Calculated properties

Calculations on PbHg2MgTeS3 (No. 1) with r2SCAN yield a cell volume per atom of 28 A^3/atom.